Computed values

Calculations on LaVMn2 (space group P4/nmm) with r²SCAN yield a volumetric mass density of 6.41 g/cc, an energy above the lowest-energy combination of other phases of 160 meV/atom, a cohesive energy of 3.73 eV atom⁻¹ and a density of states at the Fermi level of 0.92 per eV per atom.

With r2SCAN+rVV10, we obtain for Sr3MoTe5 (space group P-1) a V/N of 33 Å^3/atom.

With r²SCAN, we obtain for GaHf2O4 (space group Pmn21) a volumetric mass density of 8.62 g/cc, an energy above the lowest-energy combination of other phases of 98 meV/atom, a cohesive energy of 7.01 eV atom⁻¹ and a density of states at the Fermi level of 0.05 per eV per atom.

Calculations on the (11-20) surface of AlSi3C3N (space group R3m) with r²SCAN yield an ionization potential (IP) of 5.2 eV.